DFT results

formula; space group; system; functional; result
Co-Cu compound Co7Cu; #44; -; MACE-MPA-0 (machine-learned potential); K_0 186 GPa
ordered In0.75Al0.25N; #6; -; PBEsol; "calculated maximum gap around the Fermi energy 0.296 eV; calculated energy gap between occupied and unoccupied states 0.296 eV"
magnesium iridium germanide (MgIrGe); #129; (100) facet, 6.1 Å thick film; BLYP; electronic DOS in a window of about ±0.2 eV centered on the Fermi energy 0.511 states/eV per atom
ordered Mg0.25Cd0.5Zn0.25S; #160; (11-20) facet, 8.0 Å thick film; HSE06; ionization potential (IP) 6.76 eV